According to DFT (PBEsol), Pd2Si (P63/mmc) (under 6 GPa) has a density of states N(E) averaged over approximately E_F ± 0.2 eV of 0.440 states/eV per atom.